DFT results

According to rVV10, C6H17BiN2O5 in P-1 has a compression modulus of 15 GPa. At the SevenNet-0 (machine-learned potential) level, AgGaSO in Pc (P1 order with 50% unlike pairs) shows a compression modulus of 57 GPa. At the MACE-MPA-0 (machine-learned potential) level, HfNi6Al in Amm2 shows a compression modulus of 173 GPa. According to SOGGA, zinc metasilicate in Amm2 has a compression modulus of 110 GPa. Experiment gives ZnSiO3 (ilmenite) a bulk modulus of 216 GPa (K' assumed 4, static compression XRD). At the MACE-MPA-0 (machine-learned potential) level, Sn3Pb3S2Te4 in Pm shows a compression modulus of 31 GPa. According to PET-MAD-S 1.6 (machine-learned potential), Sb3AsS3 in P21/m has a compression modulus of 19 GPa. According to DFT-PBEsol, Na2YBiO4 in P2/m has a compression modulus of 81 GPa. At the PET-OMat-S (machine-learned potential) level, NaGaS2 in I-42d (on the lattice of AgGaS2) shows a compression modulus of 60 GPa. At the SevenNet-l3i5+D3(BJ) (machine-learned potential) level, Cd5Be2Se2Te5 in R3m shows a compression modulus of 44 GPa. At the r²SCAN+D3(BJ) level, HfPt2Se3Te3 in P3m1 shows a compression modulus of 40 GPa. According to DFT-r2SCAN, vacancy-ordered double perovskite Rb2SeBr6 in Fm-3m has a compression modulus of 14 GPa. According to DFT-PBEsol, Au4In in I4/m has a compression modulus of 147 GPa. At the PET-OMat-S (machine-learned potential) level, Al2Si2O7 in Fd-3m shows a compression modulus of 254 GPa. At the EAM (force field) level, Fe3Pt2PdNi6 in Pmm2 shows a compression modulus of 177 GPa. According to DFT-r2SCAN, WPO4 in Cmcm (at 15 GPa) (remark: doubtful: the cells may be in different spin or electronic states, so their differences needn't come from the stated change) has a compression modulus of 221 GPa. According to PET-MAD-S 1.6 (machine-learned potential), Hf4IrZn3 in Pmmm has a compression modulus of 129 GPa. According to MACE-MPA-0 (machine-learned potential), TiTaNb in P3m1 has a compression modulus of 147 GPa. According to DFT-PBEsol, ordered Hf0.25Zr0.75CoFeIn in P-43m has a compression modulus of 176 GPa. At the DFT-PBEsol level, BaYSe2H in P4/mmm shows a compression modulus of 52 GPa. At the DFT-PBEsol level, AgCuAl4 in C2/m shows a compression modulus of 101 GPa. At the DFT-r2SCAN level, ordered Hg0.5Zn0.5S in P6_3mc shows a compression modulus of 66 GPa. At the SevenNet-0 (machine-learned potential) level, BaIn in P-1 shows a compression modulus of 25 GPa. At the DFT-PBEsol level, HfScAl in P6_3/mmc shows a compression modulus of 93 GPa. According to EAM (force field), FeCo6Pt7 in C2/m has a compression modulus of 233 GPa.